We ran harmonic transition-state theory on r²SCAN+rVV10//rev-vdW-DF2 on the elementary step WBr5* → WBr4* + Br* on tetragonal WSi2(112) (Si termination) with CH3 pre-adsorbed at 4.8 per nm² (slab cell with a surface area of 1.24 nm²) (remark: the same calculation in rev-vdW-DF2 missed its lab check on clean surfaces' barriers; the surface itself rearranges; the layer rearranges into a higher form than its reference, and a lower one may exist; may be too fast, as any rise to the separated fragments isn't counted) and found that its log10 of the forward rate constant in s⁻¹ (200 °C) is 8.9, its log10 of the forward rate constant in s⁻¹ (300 °C) is 9.6 and its log10 of the forward rate constant in s⁻¹ (400 °C) is 10.1.
When H loss from Ti(CH3)Cl3* to form Ti(CH2)Cl3* and H* on the Si-terminated (111) facet of C54-type TiSi2 already bearing 5.9 I adatoms per nm² (slab cell with a surface area of 1.36 nm²) is calculated with harmonic transition-state theory on RPBE//rev-vdW-DF2 (remark: an adsorbed state may be short-lived; the layer has a lower arrangement that the search missed; the surface itself rearranges; may be too fast, as any rise to the separated fragments isn't counted; the reactant is unbound in this method, so this means little), the log10 of the forward rate constant in s⁻¹ (200 °C) is -15.2, the log10 of the forward rate constant in s⁻¹ (300 °C) is -10.5 and the log10 of the forward rate constant in s⁻¹ (400 °C) is -7.2.
When RuF5* → RuF4* + F* on Ru(0001) precovered with 15.7 Zn/nm² (slab cell with a surface area of 1.02 nm²) is calculated with harmonic transition-state theory on r²SCAN+rVV10//rev-vdW-DF2 (remark: the same calculation in rev-vdW-DF2 missed its lab check on clean surfaces' barriers; an adsorbed state may be short-lived; it may split as it lands; may be too fast, as any rise to the separated fragments isn't counted), the log10 of the forward rate constant in s⁻¹ (200 °C) is 9.2, the log10 of the forward rate constant in s⁻¹ (300 °C) is 9.6 and the log10 of the forward rate constant in s⁻¹ (400 °C) is 9.9.
When SiH3N(CH3)2* dissociation into SiH2N(CH3)2* and H* on Si-terminated Mo3Si(110) with 16.3 preadsorbed O atoms per nm² (slab cell with a surface area of 1.35 nm²) is calculated with harmonic transition-state theory on RPBE//rev-vdW-DF2 (remark: the surface itself rearranges; the layer rearranges into a lower form than its reference; it may split as it lands; counts from the reactant's rearranged layer; the top may be too high, as its layer is in a higher form than the reactant's; the search may have missed a lower arrangement of the layer; may include a further rebuilding of the surface; may be too fast, as any rise to the separated fragments isn't counted), the log10 of the forward rate constant in s⁻¹ (200 °C) is -1.2, the log10 of the forward rate constant in s⁻¹ (300 °C) is 1.3 and the log10 of the forward rate constant in s⁻¹ (400 °C) is 3.1.
We ran harmonic transition-state theory on r²SCAN+rVV10//rev-vdW-DF2 on SiH3Cl* dissociation into SiH3* and Cl* on Si-terminated TaSi2(10-12) with 7.9 preadsorbed Br atoms per nm² (slab cell with a surface area of 1.53 nm²) (remark: the same calculation in rev-vdW-DF2 missed its lab check on clean surfaces' barriers; the surface itself rearranges; an adsorbed state may be short-lived; the layer has a lower arrangement that the search missed; the layer rearranges into a higher form than its reference, and a lower one may exist; may include a further rebuilding of the surface) and found that its log10 of the forward rate constant in s⁻¹ (200 °C) is -11.3, its log10 of the forward rate constant in s⁻¹ (300 °C) is -7.6 and its log10 of the forward rate constant in s⁻¹ (400 °C) is -5.0.
When the cyclo[CCCHCHCH](a) → CHCHCHCC(a) step on a HfN(100) slab with mixed Hf–N termination is calculated with harmonic transition-state theory on r²SCAN+rVV10//rev-vdW-DF2 (remark: the same calculation in rev-vdW-DF2 missed its lab check on barriers; the saddle has no imaginary mode on a rigid slab; the barrier may be too low, as DFT didn't follow the whole path), the log10 of the forward rate constant in s⁻¹ (200 °C) is 0.7, the log10 of the forward rate constant in s⁻¹ (300 °C) is 2.9, the log10 of the forward rate constant in s⁻¹ (400 °C) is 4.5 and the log10 of the backward rate constant in s⁻¹ (300 °C) is 6.1.
We ran harmonic transition-state theory on r²SCAN+rVV10//rev-vdW-DF2 on the reaction Ni(CH2CHCH2)(Cp)* → Ni(CH2CHCH2)* + (Cp)* on Ni-terminated δ-Ni2Si(100) (axes b < a < c) precovered with 7.6 H per nm² (1.05 nm² cell) (remark: the same calculation in rev-vdW-DF2 missed its lab check on clean surfaces' barriers; the layer rearranges into a higher form than its reference, and a lower one may exist; an adsorbate's ring lies on the surface, and has nearly left its metal; may be too fast, as any rise to the separated fragments isn't counted) and found that its log10 of the forward rate constant in s⁻¹ (200 °C) is 11.9, its log10 of the forward rate constant in s⁻¹ (300 °C) is 12.2 and its log10 of the forward rate constant in s⁻¹ (400 °C) is 12.3.
We ran harmonic transition-state theory on rev-vdW-DF2 on O2* → 2 O* over amidinate-covered Rh(111) at a Me-amd density of 2.5 nm⁻² (1.57 nm² cell, Me-amd: N,N'-dimethylacetamidinate) (remark: this method missed its lab check on clean surfaces' barriers) and found that its log10 of the forward rate constant in s⁻¹ (200 °C) is 12.4, its log10 of the forward rate constant in s⁻¹ (300 °C) is 12.5, its log10 of the forward rate constant in s⁻¹ (400 °C) is 12.6 and its log10 of the backward rate constant in s⁻¹ (300 °C, per site at unit coverages) is -9.3.
We ran harmonic transition-state theory on optB88-vdW//rev-vdW-DF2 on the reaction Ir(EtCp)(cod)* → Ir(cyclo[CCH2CH2CHCHCH2CH2CH])(EtCp)* + H* on Ir(211) precovered with 5.5 H per nm² (1.82 nm² cell, cod: 1,5-cyclooctadiene) (remark: the same calculation in rev-vdW-DF2 missed its lab check on clean surfaces' barriers; an adsorbate's ring lies on the surface, and has nearly left its metal; the barrier may be far too high, as the path may not begin at the reactant's lowest pose; may be too fast, as any rise to the separated fragments isn't counted) and found that its log10 of the forward rate constant in s⁻¹ (200 °C) is 6.1, its log10 of the forward rate constant in s⁻¹ (300 °C) is 7.4 and its log10 of the forward rate constant in s⁻¹ (400 °C) is 8.3.
When the surface reaction H2O2(ads) → OOH(ads) + H(ads) on Mo(110) precovered with 2.3 ethylcyclopentadienyl groups per nm² (slab cell with a surface area of 1.75 nm²) is calculated with harmonic transition-state theory on rev-vdW-DF2 (remark: this method missed its lab check on clean surfaces' barriers; an adsorbed state may be short-lived; only an estimate, as no saddle converged; may be too fast, as any rise to the separated fragments isn't counted), the log10 of the forward rate constant in s⁻¹ (200 °C) is 13.0, the log10 of the forward rate constant in s⁻¹ (300 °C) is 13.1 and the log10 of the forward rate constant in s⁻¹ (400 °C) is 13.1.
We ran harmonic transition-state theory on optB88-vdW//rev-vdW-DF2 on the elementary step *HCl → *Cl + *H on the Al-terminated (10-11) surface of Ni2Al3 (remark: the same calculation in rev-vdW-DF2 missed its lab check on barriers) and found that its log10 of the forward rate constant in s⁻¹ (200 °C) is 12.2, its log10 of the forward rate constant in s⁻¹ (300 °C) is 12.2, its log10 of the forward rate constant in s⁻¹ (400 °C) is 12.2, its log10 of the backward rate constant in s⁻¹ (300 °C, per site at unit coverages) is -7.0 and its log10 of the reaction probability per collision from the gas (300 °C) is -0.1.
When the reaction Si2H6* + Cl* → SiH3SiH2* + HCl* on Si-terminated tetragonal MoSi2(112) precovered with 8.1 Cl per nm² (1.24 nm² cell) is calculated with harmonic transition-state theory on optB88-vdW//rev-vdW-DF2 (remark: the same calculation in rev-vdW-DF2 missed its lab check on clean surfaces' barriers; the surface itself rearranges; the layer has a lower arrangement that the search missed; the barrier may be too high, as the path starts above the reactants' lowest state; the layer rearranges into a higher form than its reference, and a lower one may exist; may include a further rebuilding of the surface), the log10 of the forward rate constant in s⁻¹ (200 °C, per site at unit coverages) is -9.5, the log10 of the forward rate constant in s⁻¹ (300 °C, per site at unit coverages) is -5.7 and the log10 of the forward rate constant in s⁻¹ (400 °C, per site at unit coverages) is -3.0.
When the reaction H2* → 2 H* on Si-terminated PtSi(011) (axes b < a < c) precovered with 15.8 Si per nm² (slab cell with a surface area of 1.58 nm²) is calculated with harmonic transition-state theory on optB88-vdW//rev-vdW-DF2 (remark: the same calculation in rev-vdW-DF2 missed its lab check on clean surfaces' barriers; the search may have missed a lower arrangement of the layer), the log10 of the forward rate constant in s⁻¹ (200 °C) is 2.6, the log10 of the forward rate constant in s⁻¹ (300 °C) is 3.7, the log10 of the forward rate constant in s⁻¹ (400 °C) is 4.5 and the log10 of the reaction probability per collision from the gas (300 °C) is -7.1.
When Al(CH3)2(a) → Al(CH3)(a) + CH3(a) on the cobalt (0001) surface is calculated with harmonic transition-state theory on r²SCAN+rVV10//rev-vdW-DF2 (remark: the same calculation in rev-vdW-DF2 missed its lab check on barriers), the log10 of the forward rate constant in s⁻¹ (200 °C) is 10.5, the log10 of the forward rate constant in s⁻¹ (300 °C) is 10.8, the log10 of the forward rate constant in s⁻¹ (400 °C) is 11.0 and the log10 of the backward rate constant in s⁻¹ (300 °C, per site at unit coverages) is 6.3.
When adsorbed SiCH3 reacting with adsorbed H to give adsorbed CH4 and adsorbed Si on Si-terminated HfSi(210) (axes b < c < a) is calculated with harmonic transition-state theory on RPBE//rev-vdW-DF2 (remark: a lower path, on which other bonds change too, may exist), the log10 of the forward rate constant in s⁻¹ (200 °C, per site at unit coverages) is -6.3, the log10 of the forward rate constant in s⁻¹ (300 °C, per site at unit coverages) is -2.9, the log10 of the forward rate constant in s⁻¹ (400 °C, per site at unit coverages) is -0.5 and the log10 of the backward rate constant in s⁻¹ (300 °C, per site at unit coverages) is -6.7.
When the reaction Cu(hfac)(cod)* → Cu(cod)* + hfac* on Al-terminated θ-CuAl2(001) precovered with 1.6 hfac per nm² (1.83 nm² cell, cod: 1,5-cyclooctadiene, hfac: hexafluoroacetylacetonate) is calculated with harmonic transition-state theory on r²SCAN+rVV10//rev-vdW-DF2 (remark: the same calculation in rev-vdW-DF2 missed its lab check on clean surfaces' barriers; the surface itself rearranges; the layer rearranges into a higher form than its reference, and a lower one may exist; an adsorbed state may be short-lived; it may split as it lands; the barrier may be far too high, as the path may not begin at the reactant's lowest pose; may be too fast, as any rise to the separated fragments isn't counted), the log10 of the forward rate constant in s⁻¹ (200 °C) is 3.1, the log10 of the forward rate constant in s⁻¹ (300 °C) is 5.0 and the log10 of the forward rate constant in s⁻¹ (400 °C) is 6.2.
We ran harmonic transition-state theory on rev-vdW-DF2 on the elementary step SiH2Cl2* → SiH2Cl* + Cl* on NiSi2(111) (Si termination) with CH2CHCH2 pre-adsorbed at 5.2 per nm² (slab cell with a surface area of 1.15 nm²) (remark: this method missed its lab check on clean surfaces' barriers; the surface itself rearranges; the layer has a lower arrangement that the search missed; the layer rearranges into a higher form than its reference, and a lower one may exist; the search may have missed a lower arrangement of the layer; the barrier may be too low, as DFT didn't follow the whole path) and found that its log10 of the forward rate constant in s⁻¹ (200 °C) is -3.8, its log10 of the forward rate constant in s⁻¹ (300 °C) is -0.9, its log10 of the forward rate constant in s⁻¹ (400 °C) is 1.2 and its log10 of the backward rate constant in s⁻¹ (300 °C, per site at unit coverages) is -3.3.
We ran harmonic transition-state theory on r²SCAN+rVV10//rev-vdW-DF2 on the decomposition of chemisorbed or physisorbed CH3N to surface-bound CH2N and H on Al/Ru-terminated RuAl(110) (remark: the same calculation in rev-vdW-DF2 missed its lab check on barriers; the slab's lower magnetic state isn't used) and found that its log10 of the forward rate constant in s⁻¹ (200 °C) is 10.5, its log10 of the forward rate constant in s⁻¹ (300 °C) is 10.9, its log10 of the forward rate constant in s⁻¹ (400 °C) is 11.1 and its log10 of the backward rate constant in s⁻¹ (300 °C, per site at unit coverages) is 7.7.
When CoH(PF3)4* dissociation to Co(PF3)4* and H* on the Co/Si-terminated CoSi(100) surface at a preadsorbed N(CH3)2 coverage of 2.6 nm⁻² (slab cell with a surface area of 1.56 nm²) is calculated with harmonic transition-state theory on rev-vdW-DF2 (remark: this method missed its lab check on clean surfaces' barriers; it may split as it lands; may be too fast, as any rise to the separated fragments isn't counted), the log10 of the forward rate constant in s⁻¹ (200 °C) is 9.9, the log10 of the forward rate constant in s⁻¹ (300 °C) is 10.5 and the log10 of the forward rate constant in s⁻¹ (400 °C) is 10.8.
When the reaction Zr(CH3CH(CH2)CH3)I3* → Zr(CH3C(CH2)CH3)I3* + H* on Al-terminated D023-ZrAl3(110) is calculated with harmonic transition-state theory on optB88-vdW//rev-vdW-DF2 (remark: the same calculation in rev-vdW-DF2 missed its lab check on barriers; the barrier may be too low, as DFT didn't follow the whole path), the log10 of the forward rate constant in s⁻¹ (200 °C) is 8.3, the log10 of the forward rate constant in s⁻¹ (300 °C) is 9.2, the log10 of the forward rate constant in s⁻¹ (400 °C) is 9.8 and the log10 of the backward rate constant in s⁻¹ (300 °C, per site at unit coverages) is 8.6.
We ran harmonic transition-state theory on r²SCAN+rVV10//rev-vdW-DF2 on AlH(CH3)2* dissociation to Al(CH3)2* and H* on the Al/Ni-terminated NiAl(110) surface at a preadsorbed PF3 coverage of 3.2 nm⁻² (slab cell with a surface area of 0.94 nm²) (remark: the same calculation in rev-vdW-DF2 missed its lab check on clean surfaces' barriers) and found that its log10 of the forward rate constant in s⁻¹ (200 °C) is 12.9, its log10 of the forward rate constant in s⁻¹ (300 °C) is 13.0, its log10 of the forward rate constant in s⁻¹ (400 °C) is 13.1, its log10 of the backward rate constant in s⁻¹ (300 °C, per site at unit coverages) is 11.3 and its log10 of the reaction probability per collision from the gas (300 °C, if the layer doesn't block it) is 0.0.
When the reaction Co(acac)2* → Co(acac)* + acac* on Si-terminated CoSi2(111) precovered with 2.7 N(CH3)2 per nm² (1.49 nm² cell, acac: acetylacetonate) is calculated with harmonic transition-state theory on optB88-vdW//rev-vdW-DF2 (remark: the same calculation in rev-vdW-DF2 missed its lab check on clean surfaces' barriers; may be too fast, as any rise to the separated fragments isn't counted), the log10 of the forward rate constant in s⁻¹ (200 °C) is 12.8, the log10 of the forward rate constant in s⁻¹ (300 °C) is 13.0, the log10 of the forward rate constant in s⁻¹ (400 °C) is 13.1 and the log10 of the reaction probability per collision from the gas (300 °C, if the layer doesn't block it) is 0.0.
We ran harmonic transition-state theory on RPBE//rev-vdW-DF2 on the NiSi(010) surface step SiCl3N(CH3)2(ad) → SiCl2N(CH3)2(ad) + Cl(ad) (Ni/Si-terminated, cell edges b < a < c) (remark: the reactant is unbound in this method, so this means little) and found that its log10 of the forward rate constant in s⁻¹ (200 °C) is 3.5, its log10 of the forward rate constant in s⁻¹ (300 °C) is 4.8 and its log10 of the forward rate constant in s⁻¹ (400 °C) is 5.8.
When the reaction SiH3I* → SiH2I* + H* on Si-terminated Mo5Si3(110) is calculated with harmonic transition-state theory on RPBE//rev-vdW-DF2 (remark: it probably has a faster way to split; no saddle, as the path falls straight to the products), the log10 of the forward rate constant in s⁻¹ (200 °C) is 11.1, the log10 of the forward rate constant in s⁻¹ (300 °C) is 11.4, the log10 of the forward rate constant in s⁻¹ (400 °C) is 11.7, the log10 of the backward rate constant in s⁻¹ (300 °C, per site at unit coverages) is 5.0 and the log10 of the reaction probability per collision from the gas (300 °C) is -0.8.
We ran harmonic transition-state theory on rev-vdW-DF2 on the dissociation of adsorbed SiBrI to adsorbed SiBr and I on Sc/Si-terminated ScSi(010) (unit cell with c < a < b) (remark: this method missed its lab check on barriers; no saddle was found on the path; further bonds break past the saddle) and found that its log10 of the forward rate constant in s⁻¹ (200 °C) is 11.4, its log10 of the forward rate constant in s⁻¹ (300 °C) is 11.8 and its log10 of the forward rate constant in s⁻¹ (400 °C) is 12.1.
When the reaction Sc(N(CH3)2)3* → Sc(CH3NCH2)(N(CH3)2)2* + H* on Al/Sc-terminated Al3Sc(111) precovered with 10.3 H per nm² (2.03 nm² cell) is calculated with harmonic transition-state theory on rev-vdW-DF2 (remark: this method missed its lab check on clean surfaces' barriers; the surface itself rearranges; may be too fast, as any rise to the separated fragments isn't counted), the log10 of the forward rate constant in s⁻¹ (200 °C) is 2.1, the log10 of the forward rate constant in s⁻¹ (300 °C) is 3.9 and the log10 of the forward rate constant in s⁻¹ (400 °C) is 5.2.
We ran harmonic transition-state theory on r²SCAN+rVV10//rev-vdW-DF2 on SiH2Cl2* dissociation into SiHCl2* and H* on Si-terminated NbSi2(10-12) with 16.3 preadsorbed F atoms per nm² (slab cell with a surface area of 1.53 nm²) (remark: the same calculation in rev-vdW-DF2 missed its lab check on clean surfaces' barriers; the surface itself rearranges; the layer rearranges into a lower form than its reference; it may split as it lands; the layer has a lower arrangement that the search missed; counts from the reactant's rearranged layer; may include a further rebuilding of the surface; no saddle, and the path may rise further) and found that its log10 of the forward rate constant in s⁻¹ (200 °C) is -2.3, its log10 of the forward rate constant in s⁻¹ (300 °C) is 0.4 and its log10 of the forward rate constant in s⁻¹ (400 °C) is 2.3.
We ran harmonic transition-state theory on RPBE//rev-vdW-DF2 on the surface reaction cyclo[CH2CHCHCHCHCH](ads) → C6H6(ads) + H(ads) on Pt(111) and found that its log10 of the forward rate constant in s⁻¹ (200 °C) is 5.9, its log10 of the forward rate constant in s⁻¹ (300 °C) is 7.3, its log10 of the forward rate constant in s⁻¹ (400 °C) is 8.2 and its log10 of the backward rate constant in s⁻¹ (300 °C, per site at unit coverages) is 3.9.
We ran harmonic transition-state theory on RPBE//rev-vdW-DF2 on the reaction RhF6* → RhF5* + F* on Si-terminated MnP-type RhSi(011) (axes b < a < c) precovered with 7.6 Cl per nm² (1.58 nm² cell) (remark: the layer rearranges into a higher form than its reference, and a lower one may exist; an adsorbed state may be short-lived; it may split as it lands; may be too fast, as any rise to the separated fragments isn't counted) and found that its log10 of the forward rate constant in s⁻¹ (200 °C) is 9.3, its log10 of the forward rate constant in s⁻¹ (300 °C) is 9.9 and its log10 of the forward rate constant in s⁻¹ (400 °C) is 10.4.
When the reaction SiH3OCH(CH2N(CH3)2)(CH3)* → SiH2OCH(CH2N(CH3)2)(CH3)* + H* on Ni(111) is calculated with harmonic transition-state theory on r²SCAN+rVV10//rev-vdW-DF2 (remark: the same calculation in rev-vdW-DF2 missed its lab check on barriers; the path may rise further; it probably has a faster way to split; only an estimate, as no saddle converged), the log10 of the forward rate constant in s⁻¹ (200 °C) is 10.5, the log10 of the forward rate constant in s⁻¹ (300 °C) is 10.8, the log10 of the forward rate constant in s⁻¹ (400 °C) is 10.9, the log10 of the backward rate constant in s⁻¹ (300 °C, per site at unit coverages) is -7.5 and the log10 of the reaction probability per collision from the gas (300 °C) is 0.0.